{"formula": "Ti5VC4", "sg": "C2/m", "xc": "r2SCAN meta-GGA", "maximum local magnetic moment [Bohr magnetons]": 0.71, "magnetic polarization J [T]": 0.00, "magnitude of the spin polarisation of the Fermi-level density of states [%]": 0.00, "ferromagnetic stabilization energy relative to the lowest competing magnetic order [meV per magnetic atom]": -9.8}
{"formula": "Fe6NiGaN2", "sg": "Fm-3m", "xc": "r2SCAN meta-GGA", "maximum local magnetic moment [Bohr magnetons]": 2.35, "magnetic polarization J [T]": 1.66, "magnitude of the spin polarisation of the Fermi-level density of states [%]": 82, "ferromagnetic stabilization energy relative to the lowest competing magnetic order [meV per magnetic atom]": 15}
{"formula": "CaLaCrVO6", "sg": "Pc", "xc": "r2SCAN+U", "maximum local magnetic moment [Bohr magnetons]": 2.32, "magnetic polarization J [T]": 0.00}
{"formula": "U2C2Se", "sg": "P-3m1", "xc": "r2SCAN+rVV10", "maximum local magnetic moment [Bohr magnetons]": 1.00, "magnetic polarization J [T]": 0.00, "magnitude of the spin polarisation of the Fermi-level density of states [%]": 0.00, "ferromagnetic stabilization energy relative to the lowest competing magnetic order [meV per magnetic atom]": -17}